First-principles data

1. monoclinic Sc6Ge2PTe3 [No. 12]: r2SCAN PDOS(E_F) of scandium 3d orbitals per eV per atom of Sc 0.41, PDOS(E_F) of germanium 4s orbitals per eV per atom of Ge 0.002, PDOS(E_F) of germanium 4p orbitals per eV per atom of Ge 0.060, PDOS(E_F) of phosphorus 3p orbitals per eV per atom of P 0.029, PDOS(E_F) of tellurium 5s orbitals per eV per atom of Te 0.001, PDOS(E_F) of tellurium 5p orbitals per eV per atom of Te 0.046
2. orthorhombic Pt8La2Sb [No. 38]: r2SCAN mean atoms-in-molecules (AIM) charge on La 1.77 e, mean atoms-in-molecules (AIM) charge on Pt -0.52 e, mean atoms-in-molecules (AIM) charge on Sb 0.62 e
3. tetragonal ZnNi3 [No. 139]: r2SCAN B_0 192 GPa
4. rhombohedral Mn2AsTe2 [No. 166]: r2SCAN+rVV10 CIELAB lightness L* 77, CIE a* 1, CIE 1976 b* coordinate 10, C* (CIELAB color) 10